First-principles data

crystal & space group & system & functional & remark & result & experiment \\
\hline
BaSi$_2$ & No. 141 & - & r²SCAN+rVV10 & - & net magnetization 0.00 Bohr magnetons per atom & - \\
RbCdCl$_3$ & No. 62 & - & r²SCAN+rVV10 & - & bulk modulus K 25 GPa & - \\
Ti$_2$InN MAX phase & - & - & r²SCAN & - & ρ 6.52 g cm⁻³; decomposition energy (negative if stable) -52 meV atom⁻¹; cohesive energy per atom 5.35 eV atom⁻¹; electronic density of states at the Fermi level N(E$_F$) 0.56 per eV per atom & density = 6.54 g/cm³ (theoretical density from lattice parameters) \\
Y$_2$BeO$_4$ & No. 62 & - & r²SCAN & - & high-frequency dielectric constant ε$_∞$ 3.52; lowest Γ-point optical vibrational wavenumber 75 cm-1; wavenumber of the highest vibrational mode at the Brillouin zone center with TO–LO splitting 1091 cm-1; average polar-mode frequency ⟨ω⟩ 215 cm-1 & - \\
Sr$_4$Ag$_2$HgCd$_3$V$_6$O$_{24}$ & No. 15 & - & r²SCAN & - & r2SCAN Boltzmann-transport lattice thermal conductivity κ$_l$ along the best-conducting direction at 300 K 1.10 W m⁻¹ K⁻¹ & - \\
Cs$_5$SiAs$_3$ & No. 189 & - & r²SCAN & - & ρ 3.56 g cm⁻³; decomposition energy (negative if stable) 92 meV atom⁻¹; cohesive energy per atom 2.35 eV atom⁻¹; electronic density of states at the Fermi level N(E$_F$) 0.08 per eV per atom & - \\
MnSeO3 & Pnma & - & r²SCAN+U & without scattering by spins & lattice thermal conductivity along the a axis at 300 K from the Boltzmann transport equation with r2SCAN+U 3.46 W m⁻¹ K⁻¹; lattice thermal conductivity along the b axis at 300 K (BTE, r2SCAN+U) 3.67 W m⁻¹ K⁻¹; c-axis lattice thermal conductivity at 300 K from the Boltzmann transport equation with r2SCAN+U 3.57 W m⁻¹ K⁻¹; largest principal value of the r2SCAN+U BTE lattice thermal conductivity tensor at 300 K 3.67 W m⁻¹ K⁻¹; κ$_l$,avg (300 K, isotopically pure, BTE, r²SCAN+U) 3.59 W m⁻¹ K⁻¹ & - \\
Sc2MgIr2Sb2 & I-42d & - & r²SCAN & - & net magnetization 0.00 Bohr magnetons per atom & - \\
La$_2$W$_3$O$_{12}$ & No. 113 & gap: HSE06, wavelength: 589, thickness: 500 & an independent-particle absorption spectrum (r²SCAN, shifted to HSE06's gap) & - & calculated absorption onset offset E$_{onset}$ − E$_g$ 0.20 eV; 589 nm refractive index 1.82; birefringence value (Δn) at λ = 589 nm 0.024 & - \\
Ba$_4$HgSi & No. 11 & - & isotropic Eliashberg theory in PBEsol & - & T$_c$ (isotropic Migdal–Eliashberg) 1.7 K & - \\
Sr$_2$BiScO$_6$ & No. 14 & - & r²SCAN's bands and phonons, by Fröhlich's formula & - & Fröhlich coupling constant α of the more strongly coupled carrier 6.0 & - \\
KTlBaZn$_2$Si$_2$Te$_8$ & No. 16 & (010) face & r²SCAN & - & surface energy per unit area 0.22 J m⁻² & - \\